Simulation summary

1. Pt$_{2}$RuNb (No. 123): HSE06 electronic density of states near the Fermi level (within about 0.4 eV) 0.459 states/eV per atom, arithmetic mean of the Voigt and Reuss shear moduli 159.8 GPa, isotropic Young's modulus in the Voigt–Reuss–Hill (VRH) scheme 406.9 GPa, second-order elastic constant C$_{11}$ 458.6 GPa, second-order elastic constant C$_{12}$ 222.2 GPa, second-order elastic constant C$_{13}$ 215.2 GPa
2. RuMo$_{2}$Nb$_{3}$ (010) surface (No. 65), 13.5 Å film: PBEsol vacuum work function 4.41 eV
3. Co$_{2}$Ge$_{3}$O$_{8}$ (No. 12), Sn replacing Ge (Sn$_\text{Ge}$) (site 2 of 2), 1 in 6: optPBE-vdW total spin moment m$_{s}$ of the cell 12 μB, largest local spin magnetic moment μ$_{spin}$ 2.579 μB
4. Mg4La2IrCu (Amm2), neutral Ir interstitial, 24-atom cell: r2SCAN+D3(BJ) electronic density of states near the Fermi level (within about 0.4 eV) 0.529 states/eV per atom
5. Rh4CoGa5 (P4/mmm), (110) surface, 4.2 Å film: HSE06 electronic density of states near the Fermi level (within about 0.2 eV) 0.382 states/eV per atom, spin polarisation in the vicinity of the Fermi level 0.97 %, largest local spin magnetic moment μ$_{spin}$ 1.787 μB
6. MgYSc (P4/nmm), (100) surface, 5.0 Å film: r2SCAN average nearest-neighbour interatomic distance 3.179 Å, vertical distance between the film's topmost and bottommost nuclei 3.440 Å, smallest interatomic separation 3.054 Å
7. La$_{4}$Ba$_{2}$As$_{3}$N$_{2}$ (No. 139): vdW-DF3-opt2 (remark: doubtful: it includes the strain energy of another functional's geometry) enthalpy of formation -1.32 eV/atom
8. ZnHg$_{4}$Cd$_{3}$S$_{8}$ (No. 6), neutral interstitial Cu atom (Cu$_\text{i}$), 32-atom cell: r2SCAN largest host-atom relaxation distance 0.674 Å
9. InSnI3 (R-3), (11-20) surface, 8.0 Å film: r2SCAN specific surface energy 0.09 J/m2
10. half-Heusler RuZrSb: HSEsol electronic density of states near the Fermi level (within about 0.4 eV) 0.944 states/eV per atom
11. Ac$_{2}$NOCl (No. 156), Br replacing Cl (Br$_\text{Cl}$), 1 in 9: HSE06 computed largest energy gap near the Fermi level 2.705 eV, computed ε(lowest unoccupied) − ε(highest occupied) 2.705 eV
12. Sc$_{2}$AsSb (No. 194), Sn replacing Sb (Sn$_\text{Sb}$), 1 in 8: r2SCAN+D3(BJ)+SOC electronic density of states near the Fermi level (within about 0.4 eV) 0.256 states/eV per atom
13. Ga$_{4}$Te$_{2}$SeS, neutral Ga vacancy (V$_\text{Ga}$) (site 7 of 8) in a sheet, 32-atom cell: TM computed ε(lowest unoccupied) − ε(highest occupied) 0.000 eV
14. AlIn$_{2}$Zr (100) surface (No. 139), 6.2 Å film: HISS electronic density of states near the Fermi level (within about 0.2 eV) 0.474 states/eV per atom
15. Al$_{4}$Rh$_{3}$Ru (No. 47), neutral Ru-on-Rh antisite (Ru$_\text{Rh}$) (site 1 of 2), 32-atom cell: MS0 electronic density of states near the Fermi level (within about 0.4 eV) 0.200 states/eV per atom
16. Cu$_{2}$Ti (10$\bar{1}$0) surface (No. 194), 4.2 Å film: r2SCAN vacuum work function 3.74 eV
17. Mn$_{8}$Nb$_{2}$TiZr (No. 156): PBEsol compression modulus 245 GPa
18. Tl$_{2}$ScLaSe$_{4}$ (No. 10), neutral Se vacancy (V$_\text{Se}$) (next to 1 La, 2 Sc and 3 Tl), 32-atom cell, from the pure elements: r2SCAN energy of formation 3.76 eV
19. NiPtFe$_{2}$ (No. 166): PBEsol cell volume per atom 12.3 Å³/atom
20. PtKRbTe$_{2}$ (No. 44): HISS computed largest energy gap near the Fermi level 1.971 eV, computed ε(lowest unoccupied) − ε(highest occupied) 1.971 eV
21. Cu$_{2}$Co (11$\bar{2}$0) surface (No. 187), 4.9 Å film: PET-OMat-S (machine-learned potential) specific surface energy 1.85 J/m2
22. Cs$_{2}$SeF$_{4}$Cl$_{2}$ (No. 87): MGGAC (remark: doubtful) effective mass of electrons 2.40 m_e
23. nickel diselenide (No. 141): MACE-MPA-0 (machine-learned potential) enthalpy of formation -0.24 eV/atom [observed: NiSe2 (Pa-3): formation enthalpy -108.78 kJ/mol]
24. Mo$_{2}$Ta$_{2}$CN (11$\bar{2}$0) surface (No. 164), 9.3 Å film: r2SCAN vacuum work function 3.81 eV
25. Al$_{2}$GaAs$_{2}$Sb (No. 44), neutral Al vacancy (V$_\text{Al}$), 30-atom cell, from the pure elements: PBEsol energy of formation 3.26 eV
26. Mo$_{2}$V (010) surface (No. 63), 6.5 Å film: PBEsol (remark: doubtful: the k-mesh, or the interpolation on it, may be too coarse) electronic density of states near the Fermi level (within about 0.2 eV) 1.154 states/eV per atom
27. AlAu$_{6}$Pd$_{2}$, (100) film, about 14 Å thick (on the ordered crystal's own axes), with Cu for the outermost Au: vdW-DF3-opt2 computed band gap E$_{g}$ 0.00 eV
28. TaW3S7Se (Cm), Br substituting for S (site 2 of 7), 1 in 14: r2SCAN+D3(BJ) lattice parameter a 25.12 Å, b-axis lattice constant 3.229 Å, c-axis lattice parameter 5.598 Å, mean dopant-site bond length (CN = 3) 2.595 Å, volume change per atom -0.732 %
29. InGa2AlSe6 (C2/c): HSE06 lattice parameter a 12.64 Å, b-axis lattice constant 11.58 Å, c-axis lattice parameter 6.686 Å, density ρ 5.250 g/cc, average nearest-neighbour interatomic distance 2.451 Å, lattice parameter β (conventional cell) 102.6 deg
30. Ga$_{2}$Ca$_{2}$O$_{5}$ (No. 46), P replacing Ga (P$_\text{Ga}$) (6-fold site), 1 in 8: PET-OMat-S (machine-learned potential) substitution energy E$_{sub}$ 2.17 eV
31. PuTe2 (P4/nmm), neutral Te vacancy (5-fold site), 24-atom cell, Te-rich: r2SCAN energy of formation 2.83 eV
32. CdZn2Te3 (Cmc21), (100) surface, 6.6 Å film: PET-OMat-S (machine-learned potential) specific surface energy 0.19 J/m2